DFT results

At the LAK on r²SCAN geometries level, a Zn atom (with a share of the trapped electrons; neighbours O at 1.91, 1.98 and 2.00 Å; nearest metal Zn at 2.46 Å; 4.1 Å from the defect) at interstitial H (charge -1; as a hydroxyl; nearest metals Zn at 2.4 Å, Zn at 2.5 Å, Zn at 2.5 Å, Zn at 2.5 Å and Zn at 2.6 Å) in amorphous In-Zn oxide (In:Zn = 1:5) (remark: such values missed their lab check; a learned potential made the glass; it may ionize in a larger cell; metals trap two of the electrons, and in HSE06 such forms are almost never as stable as charge +1; the sign means little, as η is near 1) shows a ⁶⁷Zn quadrupole coupling C_Q (eQV_zz/h) of -14.6 MHz and a quadrupolar asymmetry of 0.92.
According to hybrid DFT (HSE06), hydrogen interstitial near the heterointerface of an amorphous Al₂O₃ film on amorphous InGaZn₄O₇ (3.9 Å into the amorphous Al2O3 from interface 1, bonded to 1 O at charge +1, bonded to 2 Al at charge -1) (remark: one site in one model; one charge is only metastable; this method missed its lab check) has a thermodynamic charge-state transition energy (+1/0) measured from the valence band top of amorphous InGaZn₄O₇ of 5.54 eV, an E_c − E(+1/0), amorphous InGaZn₄O₇ of -3.07 eV, a thermodynamic charge-state transition energy (+1/0) measured from the valence band top of amorphous Al₂O₃ of 5.62 eV, an E_c − E(+1/0), amorphous Al₂O₃ of -0.18 eV, a thermodynamic charge-state transition energy (+1/-1) measured from the valence band top of amorphous InGaZn₄O₇ of 3.66 eV and an E_c − E(+1/-1), amorphous InGaZn₄O₇ of -1.19 eV.
At the DD-PBE0 level, O at an interstitial site in amorphous In-Ga-Zn oxide (In:Ga:Zn = 2:3:1 at. ratio) (at a site where it rests at charge 0 as a peroxide ion, with O bonded to Ga at 1.91 Å, In at 2.13 Å, and O bonded to Zn at 2.05 Å, In at 2.25 Å, In at 2.62 Å) (remark: a learned potential made the glass; not checked against measurements, and a related check on crystals missed; a single hole may be bound too weakly; one site in one model) shows an effective correlation energy U_eff of -0.67 eV.
At the HSE06 on r²SCAN geometries level, an O atom (bonded to 1 In, 1 Ga and 1 Zn; to 2 In, 1 Ga and 1 Zn without the defect; 3.40 Å from the defect) at an O vacancy (charge +2; the missing O was bonded to 3 In; nearest metals In at 2.4 Å, In at 2.6 Å, In at 2.9 Å, Zn at 3.1 Å and In at 4.0 Å) in low-density amorphous structure of InGaZnO₄ at 4.75 grams per cubic centimetre (remark: such values missed their lab check; a learned potential made the glass) shows a ¹⁷O C_Q of -3.77 MHz.
According to RPBE, 3-atom Ir cluster on the TiN(111) surface terminated with a monolayer of F substituting for the next N layer (lowest form found, including any reaction with the surface) (remark: the same calculation in r2SCAN+rVV10 missed its lab check; it reacts with the surface, and a lower structure may well be missing; an idealized termination) has an E_b/n relative to isolated adatoms (positive = attractive) of 0.36 eV, an excess energy per atom relative to the bulk metal of 2.10 eV and a binding energy per atom relative to free atoms (positive = bound) of 4.43 eV.
At the r²SCAN-D4//ωB97X-D3(BJ) level, dissociative electron ionisation of an isolated WSF₄ molecule giving neutral WSF₃, F⁺ and 2 outgoing electrons (remark: not checked against measurements) shows a thermochemical threshold at 0 K of 23.13 eV.
According to HSE06 on r²SCAN+rVV10 geometries, (Y, Nb) co-doped monoclinic ZrO₂ (P21/c) with 6.25% Y and 6.25% Nb on the cation sites (clamped to the polar phase's (001) plane at 0% biaxial strain, in its own lowest orientation, one quasi-random Zr28Y2Nb2O64 cell) (remark: not checked against measurements) has a shift of the highest occupied level from its position in the polar Pca2_1 film, using anion alignment of -0.08 eV and a conduction band edge relative to that of the polar Pca21 film, with levels aligned at the anions of -0.09 eV.
According to transition-state theory on rev-vdW-DF2//r²SCAN+rVV10, the reaction Ru(C5H5)(CO)2* + H2 → RuH(C5H5)(CO)2* + H* (with that H on an atom that held the fragment, and then RuC7H6O2 leaves to the gas) on amorphous SiO2 with 4.1 OH per nm², carrying the product of O-H* + RuCpEt(CO)2 → O-Ru(C5H5)(CO)2* + C2H6 (1.45 nm² cell, gas at 10 Pa) (remark: not checked against measurements; one patch of a glass that a learned potential made; the precursor's own reaction is doubtful; the slab has a lower form) has an activation energy for reaction out of the adsorbed state from the Arrhenius equation at 250 °C of 1.13 eV, a log10 of the rate constant from the adsorbed state in s⁻¹ at 250 °C of 1.1, a lg(k_rev/s⁻¹), T = 250 °C of -0.3, an Arrhenius activation energy for product desorption into the gas phase at 250 °C of 0.74 eV, a log10 of the first-order rate constant for desorption of the gaseous product in s⁻¹ at 250 °C of 11.4 and a log10 of the reactive sticking probability at 250 °C of -12.2.
At the DFT (r2SCAN) level, an O atom (bonded to 2 In and 1 Zn; to 3 In and 1 Zn without the defect; 2.09 Å from the defect) at an O vacancy (charge +2; the missing O was bonded to 3 In and 1 Zn; nearest metals In at 2.1 Å, Zn at 2.5 Å, In at 2.6 Å, In at 2.6 Å and In at 3.5 Å) in amorphous In-Zn oxide (In:Zn = 1:1) (remark: such values missed their lab check; a learned potential made the glass; includes a lasting rearrangement of the glass) shows a ¹⁷O C_Q of 4.63 MHz and a quadrupolar asymmetry of 0.25.
According to ωB97X-D3(BJ), the association complex formed by WOCl₄ and Al(C₂H₅)₃ in the gas phase before they exchange ligands to yield WO(C₂H₅)Cl₃ and Al(C₂H₅)₂Cl (singlet) has an Al-Cl bond distance (bond that forms during the reaction) of 2.31 angstrom and a MBO of the Al–Cl bond that forms in the reaction of 0.51.
At the hybrid DFT (HSE06) level, a magnesium–vacancy defect pair (Mg(Hf)–Va(O)) in HfO₂ (Pca2₁, no. 29) (in its lowest form at each charge) (remark: not checked against measurements) shows a hydrostatic strain-induced shift in formation energy for charge state q = 0 at ΔV/V = -1.5% of -1 meV, a hydrostatic strain-induced shift in formation energy for charge state q = 0 at ΔV/V = +1.5% of -16 meV, a change in defect formation energy at -2% biaxial strain in the (001) plane for charge state 0 of -191 meV, a change in defect formation energy at +2% biaxial strain in the (001) plane for charge state 0 of 33 meV, a change in defect formation energy at -1% strain under uniaxial stress along [100], charge state 0 of -38 meV and a change in defect formation energy at +1% strain under uniaxial stress along [100], charge state 0 of 24 meV.
At the r²SCAN with HSE06 band edges level, Ru on B's site in BN (F-43m) shows a no-phonon line energy for hole trapping by the defect in charge state 0 of 3.53 eV, a reorganisation energy λ for hole capture by a centre of charge 0 of 0.61 eV, a ⟨ħω⟩ (h⁺ capture, initial q = 0) of 112 meV, a HR factor S, lower limit (h⁺ capture, charge state 0) of 5.5, a crossing-point barrier for nonradiative multiphonon hole capture by the center in charge state 0 of 3.48 eV and an emission linewidth at 300 K for hole capture by the 0 charge state of 0.62 eV.